{"formula": "K2SF2Cl4", "sg": "I4/mmm", "xc": "GGA-PBEsol", "calculated band gap [eV]": 1.92}